Computed values

Q: What does HSE06 give for Ag2Te2Se (C2/m)?
A: The calculated energy band gap is 0.0 eV.

Task: estimate the rev-vdW-DF2 result for Al4Se3SCl4 (P3m1, no. 156).
Answer: calculated energy band gap 3.4 eV

Q: What does HSE06 give for a (100)-oriented SrMgAgSn2 surface (I-4m2, no. 119) (thickness t = 13.8 Å)?
A: The electronic DOS in a window of about ±0.2 eV centered on the Fermi energy is 0.200 states/eV per atom.

Task: estimate the HSE06 result for ordered Sn0.1875Si0.8125 (Cm, no. 8).
Answer: calculated maximum gap around the Fermi energy 0.721 eV and calculated E_LUMO − E_HOMO 0.721 eV

Q: What does r2SCANh give for CaCrF6 (R-3)?
A: The calculated E_LUMO − E_HOMO is 2.236 eV and the maximum local spin moment is 1.741 μB.

Q: What does r2SCAN+D3(BJ) give for a sheet of Zr4TaS10 (C2/m) (1 layer)?
A: The cleavage energy Ecl is 0.4 J/m².

Task: estimate the HSE06 result for a neutral Sn-on-Ge antisite (site 2 of 6) in Sn2Ge3 (Cm) (30-atom cell, Sn-rich) (remark: doubtful: it includes the strain energy of another functional's geometry).
Answer: formation energy E_f 0.3 eV

Q: What does PET-MAD-S 1.6 (machine-learned potential) give for La2NSeF (C2/m)?
A: The average volume per atom is 22 Å³ per atom.

Task: estimate the HSE06 result for a neutral antimony antisite on the bismuth site (Sb(Bi)) in BaZnBiSb (C2/m, no. 12) (32-atom host supercell, chemical potentials taken from the elemental phases) (remark: doubtful: it includes the strain energy of another functional's geometry).
Answer: formation energy E_f -0.1 eV

Task: estimate the HSE06 result for a neutral Cd vacancy (site 3 of 3) in MgCd3Hg4Te8 (Pm) (32-atom cell, from the pure elements) (remark: doubtful: it includes the strain energy of another functional's geometry).
Answer: formation energy E_f 3.3 eV

Task: estimate the r²SCAN result for a lithium-for-silicon substitution (Li(Si)) (6-fold site) in BaSi4O9 (P-6c2, no. 188) (substituted fraction x = 1/8).
Answer: length of lattice vector a 6.547 angstrom, unit-cell edge length c 9.930 angstrom, average of the 6 shortest interatomic distances from the doping site 2.040 angstrom and relative change in volume per atom 7.079 %

Q: What does r2SCAN+SOC give for Nb3B2 (P4/mbm, no. 127)?
A: The electronic DOS in a window of about ±0.4 eV centered on the Fermi energy is 0.293 states/eV per atom.

Q: What does HSE06 give for a magnesium-for-cadmium substitution (Mg(Cd)) (site 4 of 4) in Cd2HgTe3 (P3m1, no. 156) (substituted fraction x = 1/12)?
A: The calculated maximum gap around the Fermi energy is 0.813 eV and the calculated E_LUMO − E_HOMO is 0.813 eV.

Task: estimate the HSE06 result for a (100)-oriented B19′ NiTi surface (thickness t = 11.3 Å) (remark: doubtful: it includes the strain energy of another functional's geometry).
Answer: surface energy 2.3 J/m²

Task: estimate the r2SCAN+rVV10 result for the neutral carbon self-interstitial (C(i)) in Si8C7Ge (F-43m, no. 216) (64-atom host supercell, chemical potentials taken from the elemental phases).
Answer: formation energy E_f 4.1 eV

Q: What does r²SCAN give for a neutral tellurium vacancy (V(Te)) (site 2 of 2) in La6Sb2AsTe3 (P-1, no. 2) (36-atom host supercell, chemical potentials taken from the elemental phases)?
A: The formation energy E_f is 4.5 eV.